{"compound": "Hg9Zn9P2S16", "space_group": "Cm", "system": "middle pair", "method": "CHGNet 0.3.0+D3(BJ) (machine-learned potential)", "E(pair) − E(isolated defects) [eV]": -0.114}
{"compound": "Sr8GaHg7", "space_group": "Cmmm", "system": "dopant pair: middle", "method": "PET-MAD-S 1.6 (machine-learned potential)", "E(pair) − E(isolated defects) [eV]": -0.002}